Computed values

Formula, System, Functional, Remark, "Core-level O 1s binding energy (from the vacuum level of the adsorbate-free surface, calibrated to one measured line) [eV]", Core-level O 1s binding-energy shift (relative to the substrate's own line) [eV], Initial-state part of the O 1s shift (relative to the substrate's own line) [eV], Final-state (screening) part of the O 1s shift (relative to the substrate's own line) [eV]
hydroxylated (-111) face of monoclinic-phase HfO₂ bearing 2.3 terminal and 2.3 bridging OH groups per square nanometer, "surface O atom (bonded to Mo of the adsorbate; accepting an H bond from O; 0.7 Å above the adsorbate-free surface's top heavy atom) beside the adsorbed product of the step O-H* + MoOCl4 → O-MoOCl3* + HCl, coverage 0.76 per nm²", r2SCAN ΔSCF on r2SCAN+rVV10 geometries, "its lab check passed, but had no case like this; the product may have lower forms", 536.01, 0.81, 1.21, -0.40